First-principles data

| crystal | symmetry | case | theory | remark | result |
|---|---|---|---|---|---|
| niobium boride Nb5B6 | Cmmm, No. 65 | in the setting with a < b | r2SCAN+SOC | not checked against measurements | ρ₀λ product along a (constant mean free path approximation) 11.7 ×10⁻¹⁶ Ω m²; b-axis ρ₀λ figure of merit in the constant-mean-free-path approximation 12.5 ×10⁻¹⁶ Ω m²; (ρ₀λ)_c, constant mean free path 14.1 ×10⁻¹⁶ Ω m²; (ρ₀λ)_avg, average over transport directions, constant mean free path 12.7 ×10⁻¹⁶ Ω m² |
| Pd3Be intermetallic | Cmcm, No. 63 | - | LAK | not checked against measurements | ρ₀λ product along a (constant mean free path approximation) 9.79 ×10⁻¹⁶ Ω m²; b-axis ρ₀λ figure of merit in the constant-mean-free-path approximation 12.3 ×10⁻¹⁶ Ω m²; (ρ₀λ)_c, constant mean free path 14.7 ×10⁻¹⁶ Ω m²; (ρ₀λ)_avg, average over transport directions, constant mean free path 11.9 ×10⁻¹⁶ Ω m² |
| lutetium palladium telluride Lu7Pd2Te2 | Imm2, No. 44 | at the r2SCAN equilibrium geometry, lattice constants ordered a < c < b | HSE06 | - | ρ₀λ product along a (constant mean free path approximation) 11.7 ×10⁻¹⁶ Ω m²; b-axis ρ₀λ figure of merit in the constant-mean-free-path approximation 161 ×10⁻¹⁶ Ω m²; (ρ₀λ)_c, constant mean free path 78.8 ×10⁻¹⁶ Ω m²; resistivity times electron mean free path (same λ for all states, from the directional mean of the conductivity) 28.8 ×10⁻¹⁶ Ω m² |